Compound, Symmetry, Theory, V/N [A^3/atom]
RbPd4S2, Cmmm, DFT (r2SCAN), 20
Ca₆PbO₈, Fm3̄m, DFT (r2SCAN), 15